DFT results

silicon in Fd$\bar{3}$m, ordered alloy with Al on 1 of 16 Si sites, neutral Si15Al cell of symmetry F-43m, in shear on (111) along [11-2], other stresses relaxed
functional: RPBE
true shear stress (at 21% shear strain): 6.39 GPa
true shear stress (at 24.5% shear strain): 6.66 GPa
true shear stress (at 28% shear strain): 6.84 GPa
true shear stress (at 31.5% shear strain): 6.87 GPa
true shear stress (at 35% shear strain): 6.64 GPa